Computed values

crystal & space group & system & theory & strain normal to the (0001) plane [%] \\
\hline
Mg1 S2 Se1 Zn2 & P3m1, no. 156 & biaxially strained by +1% in the (0001) plane & GGA-PBEsol & -0.711 \\